molybdenum nickel antimonide MoNi6Sb (Pmm2) / r2SCAN / absorption cross section per unit volume of a small sphere in water from 400 to 700 nm 11 μm²/μm³ / absorption cross section per unit volume of a small sphere in water from 700 to 1350 nm 3.1 μm²/μm³
Ag2Cr2PS6 (C2/m) / r2SCAN / antiferromagnetic ordering temperature 577 K / magnetic ordering temperature in the mean-field approximation 1010 K / θCW 1010 K / magnon band width 304 meV
vanadium arsenide (VAs) (P-6m2) / r2SCAN / real permittivity ε′ at 633 nm 9.4 / imaginary part of the dielectric function at 633 nm 19
sodium actinium uranium telluride Na3Ac2UTe6 (C2/m) / r2SCAN+rVV10 shifted to the HSE06 gap / computed offset of the absorption onset above the band gap 0.07 eV / direct absorption edge (α = 10 μm⁻¹) 3.49 eV / linear absorption coefficient (direct transitions, 589 nm) 6.1 per μm / photovoltaic efficiency limit of a 0.5 μm film from direct optical transitions 28.5 %
CaYAuSi3 (Fmmm) / r2SCAN / Bader volume averaged over Ca sites 13.4 Å³ / Bader volume averaged over Y sites 16.2 Å³ / Bader volume averaged over Au sites 28.8 Å³ / Bader volume averaged over Si sites 21.2 Å³
Cs2PaOBr5 (I4mm) / r2SCAN+rVV10 / ΔHf -2.18 eV/atom
La8NiAl2 (C2/m) / r2SCAN / real permittivity ε′ at 633 nm -6.6 / imaginary part of the dielectric function at 633 nm 27
Zr2Ti4N3S3 (C2/c) / r2SCAN / resistivity × MFP, worst axis 25.3 ×10⁻¹⁶ Ω m²
hafnium titanium indium nitride HfTi2InN (P4/mmm) / r2SCAN / d ln M/d ln V 3.53 / bulk modulus B 156 GPa
Zr-Co-In compound Zr12Co6In (Im-3) / r2SCAN / shortest Zr–Co distance 2.38 Å / shortest Zr–In distance 3.21 Å
lanthanum palladium gold phosphide La2Pd3AuP4 (P-4m2) / r2SCAN / absorption cross section per unit volume of a small sphere in water from 400 to 700 nm 15 μm²/μm³ / absorption cross section per unit volume of a small sphere in water from 700 to 1350 nm 8.0 μm²/μm³
LaAgAs (P63/mmc) / r2SCAN / compression modulus 80 GPa
TlMoHCl6 (P1) / r2SCAN+U+rVV10 / average volume per atom 25.5 Å³ per atom
Fe-Cu compound FeCu4 (R-3m) / r2SCAN / Fermi-level DOS projected onto Fe 3d orbitals (per eV per Fe atom) 0.90 / Fermi-level DOS projected onto Cu 3d orbitals (per eV per Cu atom) 0.11
francium indium hydride FrInH4 (I4_1/amd) / r2SCAN with spin–orbit coupling / valence-band spin splitting Δv 0.00 meV / valence-band spin-splitting coefficient α 0.00 eV Å / CB spin splitting 0.00 meV / conduction band spin splitting parameter αc 0.00 eV Å
CaTi5O11 (Pnma) / r2SCAN shifted to the HSE06 gap / na(589 nm) 2.23 / refractive index for 589 nm light polarised parallel to the b-axis 2.25 / refractive index nc at 589 nm 2.26
K2Sb2TeS3 (P1) / r2SCAN with spin–orbit coupling / valence-band spin splitting Δv 27 meV / valence-band spin-splitting coefficient α 0.30 eV Å / CB spin splitting 18 meV / conduction band spin splitting parameter αc 0.43 eV Å
palladium silver phosphide Pd4AgP (C2/c) / r2SCAN / unscreened plasma frequency 4.04 eV / rms band velocity at the Fermi level 5.40 ×10⁵ m/s / ρ0λ product 17.1 ×10⁻¹⁶ Ω m² / lowest plasma frequency ωp 3.48 eV / ħω_p (max) 4.56 eV / ρλ product along the best axis 13.5 ×10⁻¹⁶ Ω m²
Rb3Y2US6 (C2/m) / r2SCAN+rVV10 / net magnetization 0.25 Bohr magnetons per atom
Sc-Fe-In compound Sc11Fe4In9 (Cmmm) / r2SCAN / indium 5p occupation number per atom 2.5 / EF-referenced center of mass of the occupied In 5p partial DOS -2.46 eV
Ti-Nb-Mo compound TiNbMo2 (P4/mmm) / r2SCAN / D(EF) 1.33 per eV per atom
thallium bismuth chromium oxide TlBi2CrO6 (R3) / r2SCAN+U / electron effective mass m* 0.73 m₀
CaAs2O6 (P-31m) / r2SCAN / Bader volume averaged over Ca sites 12.2 Å³ / Bader volume averaged over As sites 5.8 Å³ / Bader volume averaged over O sites 13.3 Å³
actinium silver oxide Ac4AgO7 (C2/m) / r2SCAN / silver electric field gradient (Vzz) 16.1 ×10²¹ V/m² / EFG asymmetry parameter η at the Ag site 0.35